Calculated properties

PBEsol gives CdGa₂HfO₆ [#164] a cell volume per atom of 11.7 Å^3/atom.
PBEsol predicts that FeCoAl₂ [#225] has a cell volume per atom of 11.3 Å^3/atom.
PET-MAD-S 1.6 (machine-learned potential) gives HfNb₁₁ [#65] a cell volume per atom of 18.5 Å^3/atom.
PET-MAD-S 1.6 (machine-learned potential) predicts that Au3Cu4 [Fmmm] has a cell volume per atom of 14.1 Å^3/atom.